Calculated properties

With LDA, we obtain for the (11-21) surface of ZrTi2 [P6/mmm] a vacuum work function of 3.73 eV.

Calculations on HoNiGe2 [Cmcm] with r²SCAN yield a ΔH_f of -0.74 eV/atom.

With r²SCAN, we obtain for a GaSrGe(0001) slab [P63/mmc] a surface formation energy of 0.86 J/m^2.

Calculations on RhNiP [P4/nmm] with r²SCAN yield a ΔH_f of -0.70 eV/atom.